DFT results

With HSE06+SOC, we obtain for p-type carriers in gamma-tungsten trioxide a S at carrier concentration 1e+18 cm⁻³ and T = 300 K of 728 uV/K, a S at carrier concentration 1e+19 cm⁻³ and T = 300 K of 530 uV/K, a S at carrier concentration 1e+20 cm⁻³ and T = 300 K of 332 uV/K and a S at carrier concentration 1e+21 cm⁻³ and T = 300 K of 144 uV/K.
With r2SCAN+SOC, we obtain for p-type carriers in BaPd(SO4)2 (C2/m, no. 12) (remark: The undoped crystal's own electrons and holes change the coefficient by 10 μV/K or more up to 10¹⁸ per cm³ at 900 K, and the second set's often at heavier doping and lower temperature too. Those values hang on the gap, and on giving electrons and holes the same relaxation time. r2SCAN usually makes a gap too narrow. HSE06 gives these bands a gap of 3.32 eV; The holes are so heavy that they may hop rather than move in bands, which the calculation assumes) a S at carrier concentration 1e+18 cm⁻³ and T = 600 K of 785 uV/K, a S at carrier concentration 1e+19 cm⁻³ and T = 600 K of 587 uV/K, a S at carrier concentration 1e+20 cm⁻³ and T = 600 K of 388 uV/K and a S at carrier concentration 1e+21 cm⁻³ and T = 600 K of 182 uV/K.